Computed values

Q: What does r2SCAN+U give for BaMnCl5 (barium manganese chloride) in No. 47?
A: The largest atomic magnetic moment is 3.75 μ_B, the volume magnetization μ0M is 0.00 T and the energetic preference for ferromagnetism over the lowest-lying alternative ordering is -65 meV per magnetic atom.

Task: estimate the r2SCAN+U result for Mg5Ni4O6(OH)3F3 in No. 156.
Answer: theoretical bandgap 2.55 eV

Q: What does r2SCAN give for LiCr(CO3)2 in No. 148?
A: The mass density is 3.30 g/cc, the formation energy ΔEcp relative to the most competing phases is -48 meV/atom and the cohesion energy is 5.61 eV per atom.

Task: estimate the r2SCAN+U+rVV10 result for Mn4F11 (manganese fluoride) in No. 1.
Answer: ΔHf -2.73 eV per atom

Q: What does HSE06 give for Ra3Sm4O9 (radium samarium oxide) in No. 155 (remark: 4f levels left out)?
A: The theoretical lowest direct bandgap is 4.19 eV.

Task: estimate the r2SCAN result for NaRhF6 (sodium rhodium fluoride) in No. 148 (remark: the magnetic order is undecided).
Answer: largest atomic magnetic moment 1.01 μ_B, volume magnetization μ0M 0.00 T and energetic preference for ferromagnetism over the lowest-lying alternative ordering -1 meV per magnetic atom

Q: What does HSE06 give for RbYbLuF6 (rubidium ytterbium lutetium fluoride) in No. 107?
A: The theoretical lowest direct bandgap is 0.90 eV.

Task: estimate the PBE result for Cs2PtHg intermetallic in No. 164.
Answer: mass density 6.43 g/cc, cohesion energy 1.99 eV per atom and density of states at the Fermi energy 0.32 per eV per atom